Computed values

H$_{2}$ on δ-Ni$_{2}$Si(100) in the b < a < c setting, Ni-terminated, precovered with Cl (5.7 nm⁻²), 1.05 nm² surface supercell by RPBE//rev-vdW-DF2 (remark: the same calculation in rev-vdW-DF2 missed its lab check on clean surfaces) → chemisorption or physisorption energy (negative if bound) -0.28 eV, ΔΔE_ads vs. clean surface (positive = weaker binding) 0.09 eV
non-crystalline In–Ga–Zn oxide with [In]:[Ga]:[Zn] = 2:1:3, O atom (bonded to 1 Ga and 2 Zn; 2.60 Å from the defect) at interstitial H (charge +1; as a hydroxyl; nearest metals In at 2.5 Å, In at 2.7 Å, In at 2.8 Å, Zn at 2.9 Å and Zn at 3.1 Å) by LAK on r2SCAN geometries (remark: such values missed their lab check; a learned potential made the glass) → ¹⁷O NMR quadrupolar coupling parameter C_Q 3.92 MHz
In$_{2}$O$_{3}$ in the amorphous state, O atom (bonded to 4 In; to 3 In without the defect; 3.02 Å from the defect) at interstitial H (charge -1; as a hydroxyl; nearest metals In at 2.6 Å, In at 2.7 Å, In at 2.8 Å, In at 2.8 Å and In at 2.9 Å) by r²SCAN (remark: not checked against measurements; a learned potential made the glass; metals trap two of the electrons, and in HSE06 such forms are almost never as stable as charge +1; includes a lasting rearrangement of the glass; without the cell's charged background, about 0.2 eV higher per unit of positive charge; with the core hole its sign may differ) → initial-state contribution to the O 1s binding energy shift from the average over O atoms in the defect-free film 0.13 eV, initial-state O 1s core-level binding energy shift relative to the same atom in the defect-free structure -0.29 eV
TaN in P-62m, Rh migration by the vacancy mechanism, on Ta's site, paired with a vacancy of Ta by optB86b-vdW on r2SCAN geometries (remark: not checked against measurements; activation energies built on it missed their lab check) → migration barrier E$_{m}$ (∥ [001]) 3.48 eV, upper limit of the migration energy within the (001) plane 4.32 eV, upper bound on the 3D migration barrier 4.46 eV, peak energy of the highest impurity–vacancy exchange step, measured from the most strongly bound impurity–vacancy pair 0.92 eV
rutile TiO$_{2}$, Al–H complex (Al$_\text{Ti}$–H$_\text{i}$), charge 0, atom: Al with 6 O at 1.87 to 1.96 Å, part of the defect by r2SCAN ΔSCF (remark: such values missed their lab check, which had only other elements) → Al 2p binding energy minus that of aluminum substituting for titanium in charge state -1 0.06 eV, initial-state contribution to the Al 2p core-level shift relative to substitutional Al on the Ti site in charge state -1 0.03 eV, core-hole screening contribution to the Al 2p binding-energy shift with respect to substitutional Al_Ti with charge -1 0.03 eV
HfO$_{2}$/SiO$_{2}$ gate stack on Si(001), O atom (bonded to 2 Si at 1.60 to 1.61 Å with an angle of 135°; 4.0 Å from the defect's centre; 2.3 Å into the amorphous SiO2 from the SiO2/HfO2 interface nearest the channel's lower face) at an O vacancy (charge 0; 2.5 Å into the amorphous SiO2 from the Si/SiO2 interface at the channel's lower face) in a stack by PBEsol ΔSCF on HSE06 geometries (remark: atoms' shifts narrowly missed their lab check; one small model of the interface; atoms move off their sites) → O 1s CLS vs. the same atom with the defect absent 0.03 eV, contribution of initial-state effects to the oxygen 1s XPS shift compared with the same atom without the defect -0.04 eV, final-state contribution to the O 1s core-level shift relative to the same atom without the defect 0.07 eV
N$_{2}$H$_{4}$* on Rh(111) with C5H5 preadsorbed at 1.9 nm⁻², 1.57 nm² surface supercell by optB88-vdW//rev-vdW-DF2 (remark: the same calculation in rev-vdW-DF2 missed its lab check on clean surfaces) → chemisorption or physisorption energy (negative if bound) -1.23 eV
tetragonal Al$_{3}$Hf in I4/mmm, isolated [001] nanowire with a diameter of 0.94 nm, made, tI8 D0₂₂ lattice, 36 atoms per period, as Al$_{27}$Hf$_{9}$, at 300 K, current parallel to the wire by PBEsol on rescaled r2SCAN geometries (remark: not checked against measurements; partly reconstructed from the ideal cut; a lower structure may have been missed) → ballistic-limit conductance (chemical potential shift Δμ = -0.2 eV) 1.84 G₀, ballistic-limit conductance (chemical potential shift Δμ = -0.1 eV) 2.16 G₀, ballistic-limit conductance (chemical potential shift Δμ = +0.1 eV) 1.20 G₀, ballistic-limit conductance (chemical potential shift Δμ = +0.2 eV) 1.78 G₀
reduced-density amorphous SiO$_{2}$, reaction Si-O + H2 → Si-H + H-O of one molecule with one Si-O bond, reactant state with the molecule at the site, one scissile bond of 1.62 Å picked for a low-energy TS, attacked Si centre bearing 4 O, departing O bearing 2 Si at 129° to the scissile bond by r2SCAN+rVV10 (remark: the glass is a bond-switching model) → q$_{Bader}$(attacked Si) 3.26 e, Bader charge on the leaving O atom -1.63 e, Bader charge on the attacking H atom of the molecule 0.00 e, AIM charge on the hydrogen atom being transferred 0.00 e
amorphous InGaZnO4 with 6.9 OH per nm², band of the Ga-O stretch of OH bonded to Ga and Hf (mixed with the Hf-O stretch of OH bonded to Ga and Hf; one mode per cell) at the reacting site after the step O-HfCl3* + H2O → O-HfCl2(OH)* + HCl (earlier: HfCl4 binds at O-H and loses Cl as HCl), 1.2 nm² cell by r2SCAN+rVV10 (remark: such values missed their lab check in r2SCAN+rVV10; one small patch, and a learned potential made the glass; other bonds also changed, which the equation doesn't show; the product may have lower forms; less sure, as it couples to atoms that were held) → harmonic vibrational wavenumber ν̃ 461 cm-1, harmonic wavenumber with deuterium substituted for hydrogen 449 cm-1
rutile TiO$_{2}$ supercell (16 formula units) with 1 Lu substituting for Ti and 1 F for O, lowest in energy of the arrangements tried, relaxed to σ$_{ij}$ = 0, Cm space group by PBEsol (remark: not checked against measurements; the rutile cell can't hold a distortion that may lower it; 4f levels left out) → theoretical VBM–CBM gap 1.96 eV
gas-phase dissociative electron attachment e⁻ + NbF5(NHMe2) → NbF4(NHMe2) + F⁻ by B2GP-PLYP-D3(BJ)//ωB97X-D3(BJ) (remark: not checked against measurements) → 0 K thermochemical limit for the reaction 2.11 eV